Calculated properties

When a free-standing (112) film of 6 cation layers cut from anatase (I41/amd) TiO2 (with 1 × (O added as a peroxide) on each face per 29 Å² cell) is calculated with r2SCAN on r2SCAN+rVV10 geometries (remark: not checked against measurements), the surface energy (mean of both faces, relative to the crystal and free O2 at 0 K) is 1.21 J/m², the energy change from the bare film (per O added as a peroxide, taking up O2, negative if favorable) is 0.402 eV and the magnitude of the difference between its faces' vacuum levels is 0.01 eV.
We ran PBE0-D3(BJ)//ωB97X-D3(BJ) on the pre-reaction complex of the gas-phase protolysis RhCl(CO)2 + CH3CH(CH3)OH → Rh(CH3CH(CH3)O)(CO)2 + HCl (spin multiplicity 1) (remark: not checked against measurements) and found that its enthalpy at 298 K relative to the separated reactants is -120.6 kJ/mol.
When one nitrogen atom adsorbed on the bare (001) face of β-phase Mo2N is calculated with transition-state theory on rev-vdW-DF2 (remark: the same calculation in r2SCAN+rVV10 missed its lab check on barriers), the rate per path of hopping in the easiest direction (25 °C) is 1.8e-10 s⁻¹, the rate per path of hopping in the easiest direction (100 °C) is 6.9e-06 s⁻¹, the rate per path of hopping in the easiest direction (250 °C) is 1.1 s⁻¹ and the rate per path of hopping in the easiest direction (400 °C) is 870 s⁻¹.
When an O atom (bonded to 1 In, 1 Ga and 2 Zn; 3.72 Å from the defect) at an O vacancy holding two H (charge 0; as two H on metals; the missing O was bonded to 1 In, 1 Ga and 2 Zn; nearest metals Ga at 1.9 Å, Zn at 2.1 Å, Zn at 3.1 Å, In at 3.3 Å and In at 3.4 Å) in non-crystalline InGaZnO4 formed by cooling at 270 kelvin per picosecond is calculated with LAK on r2SCAN geometries (remark: such values missed their lab check; a learned potential made the glass; includes a lasting rearrangement of the glass), the quadrupole coupling C_Q of ¹⁷O is 3.48 MHz.
We ran r2SCAN meta-GGA on an O atom (neighbours Zn at 1.96 Å (which has 4 O), Zn at 2.00 Å (5 O), In at 2.19 Å (6 O), In at 2.31 Å (6 O); H at 2.23 Å; 2.23 Å from the defect) at interstitial H (charge 0; as H on metal; nearest metals Zn at 1.7 Å, In at 2.1 Å, In at 2.5 Å, Zn at 2.9 Å and Zn at 3.0 Å) in amorphous oxide of In and Zn in the atomic ratio 1:2 (remark: a learned potential made the glass; the structure isn't a minimum in HSE06; this form is never the stable one in HSE06) and found that its net s spin on the atom (in its PAW sphere) is 0.005 electrons and its net p spin on the atom (in its PAW sphere) is 0.137 electrons.
When a Sn atom (in Cl3H2HfO3Sn; bonded to 3 O, and to 2 O of the surface) of the adsorbed product of the step Sn-O-H* + HfCl4 → Sn-O-HfCl3* + HCl (earlier: SnCl4 binds at O-H and loses Cl as HCl, then H2O replaces the grafted group's Cl with OH, releasing HCl (three times)) on SiO2(101) (α-cristobalite, single SiOH: 4.9 nm⁻²) (coverage = 0.61/nm2) is calculated with HSE06 ΔSCF on r2SCAN+rVV10 geometries (remark: not checked against measurements; the product may have lower forms), the core-level Sn 3d5/2 binding-energy shift (relative to Sn bonded to 4 Cl in gaseous SnCl4) is -1.09 eV.
When an O atom (bonded to 1 Ga and 2 Zn at 1.81 to 1.93 Å) in amorphous oxide of Ga and Zn in the atomic ratio 1:5 (defect-free, melt-quenched sample 1) is calculated with HSE06 on r2SCAN geometries (remark: such values missed their lab check; a learned potential made the glass), the quadrupole coupling C_Q of ¹⁷O is 4.07 MHz.
When the reaction Mo((CH3)3CN)2(N(CH3)2)2* → Mo((CH3)3CN)2(CH3NCH2)(N(CH3)2)* + H* on Mo(110) precovered with 9.1 O per nm² (slab area 1.75 × 10⁻¹⁴ cm² per cell) is calculated with harmonic transition-state theory on rev-vdW-DF2 (remark: this method missed its lab check on clean surfaces' barriers; the layer rearranges into a higher form than its reference, and a lower one may exist; the barrier may be too high, as the path starts above the reactants' lowest state; may be too fast, as any rise to the separated fragments isn't counted), the log10 of the forward rate constant in s⁻¹ (200 °C) is 7.9, the log10 of the forward rate constant in s⁻¹ (300 °C) is 8.8 and the log10 of the forward rate constant in s⁻¹ (400 °C) is 9.4.
When wurtzite GaN doped with 25% Sc on the cation sites (film orientation (0001), -3% biaxial strain, Ga36Sc12N48 simulation cell, one quasi-random structure) is calculated with r2SCAN+rVV10, the mean Born effective charge of Ga (perpendicular to c) is 2.64 e, the mean Born effective charge of Ga (along c) is 2.78 e, the mean Born effective charge of Sc (perpendicular to c) is 3.08 e, the mean Born effective charge of Sc (along c) is 3.18 e, the mean Born effective charge of N (perpendicular to c) is -2.75 e and the mean Born effective charge of N (along c) is -2.88 e.
We ran r2SCAN + Boltzmann transport on body-centered cubic Li and found that its electron mean free path at 295 K, as ρλ over the phonon-limited resistivity is 9.79 nm and its current-weighted electron mean free path at 295 K is 12.8 nm.
We ran ωB97X-D3(BJ) on the saddle point of the gas-phase NbF5 + CH3CH(CH3)OH → Nb(CH3CH(CH3)O)F4 + HF protolysis step (on the singlet surface) and found that its H-F distance (forming bond) is 1.08 Å and its H-F Mayer bond order (forming bond) is 0.59.
When the reaction Al* + 3 F* + 2 THF(g) → Al vacancy + AlF3(THF)2(g) at a top Al atom (originally bonded to 5 F) on five-coordinate site of α-AlF3(01-12) (periodic surface cell, 1.92 nm² in area) is calculated with r2SCAN+rVV10 (remark: not checked against measurements), the overall reaction energy per atom removed is 3.06 eV.